Calculated properties

| Compound | System | Functional | Remark | Bond-averaged S-Hf ICOHP for added S atoms with Hf coordination number 2 [eV] | Mean S-Hf bond order (ICOBI) for added S bonded to 2 Hf |
|---|---|---|---|---|---|
| previously adsorbate-free (-111) face of monoclinic-phase HfO2 in which 5.3 oxygen atoms per nm² have been exchanged for sulfur | A = 1.31 nm² per surface cell | r2SCAN+rVV10 | from a provisional projection | -5.11 | 0.97 |